Within RPBE on rescaled r2SCAN geometries, cleavage fracture on a (101̄0) plane decorated with Pt_Ta substitutional defects in tantalum nitride [#187] (WC-type, 1/4 Pt per primitive surface cell (2.95 per nm²), neutral, cleavage plane between layers spaced 1.70 Å, one side N-terminated, the other Ta-terminated) (remark: not checked against measurements; may be of another magnetic state) is found to have a change in unrelaxed cleavage energy per Pt atom with respect to the pristine crystal of -4.27 eV, an ideal cleavage strength (rigid separation, estimated at the opening where the r2SCAN stress peaks) of 36.1 GPa and a peak traction change Δσ_max/σ_max,0 relative to the pure crystal (estimated at the r²SCAN peak opening) of -34.8 %.